PBE force theorem predicts that MnFe<sub>2</sub>N (I4/mmm) (transition: Curie) has a force-theorem Weiss temperature of 527 K, a magnon bandwidth from the magnetic force theorem of 631 meV and a force-theorem spin wave stiffness coefficient of 1813 meV Å².
PBE force theorem gives KTl<sub>2</sub>PdCl<sub>5</sub> (P4/mmm) (transition: Néel) a force-theorem Weiss temperature of -95 K, a magnon bandwidth from the magnetic force theorem of 203 meV and a force-theorem magnon velocity of 101.7 km s⁻¹.